* Rb2GeClBr3 in Immm: DFT (r2SCAN) mean atomic volume 35.0 A^3/atom
* Zn4Pd5Pt4 in I4/m: DFT (r2SCAN) mean atomic volume 14.5 A^3/atom
* FeCs2F4 in I4/mmm: hybrid DFT (HSE06) mean atomic volume 20.0 A^3/atom
* Fe2USi2 in I4/mmm: SOGGA mean atomic volume 13.8 A^3/atom